RuTeSe (space group P213, cubic), (210) slab / r2SCAN+rVV10 (remark: may be polar) / surface energy 1.5 J/m²
RbKSn2O3 (space group R-3m, rhombohedral), indium on the tin site (In(Sn)) / r2SCAN, against HSE06's band edges / dopant acceptor level above the valence-band top 0.42 eV / defect's deepest level, from the nearer band edge 0.42 eV